Calculated properties

Crystal; Symmetry; Case; Method; Remark; WF [eV]
monoclinic Co2La2Mg; C2/m; (100)-oriented surface, 8.7-Å-thick slab; rMS-RPBEl; -; 2.65
cubic BiInMg; F-43m; (110)-oriented surface, 7.4-Å-thick slab; WC; -; 3.85
tetragonal AlAu; P4/nmm; (001)-oriented surface, 10.5-Å-thick slab; PBEsol; doubtful; 4.35
P4SY5; -; (100)-cut slab, ~9 Å thick ({310} of the parent cubic lattice); HSE03; -; 3.37
tetragonal AlMn2Mo; P4/mmm; (110)-oriented surface, 6.2-Å-thick slab; r2SCAN; doubtful; 4.46
orthorhombic MgRu6V5; Immm; (001)-oriented surface, 12.6-Å-thick slab; PBEsol; -; 4.92
orthorhombic Cu2SeSiTe2; Cmc21; (010)-oriented surface, 7.0-Å-thick slab; BEEF-vdW; -; 4.99
orthorhombic Pd4Pt5; Immm; (010)-oriented surface, 16.5-Å-thick slab; PBEsol; -; 5.25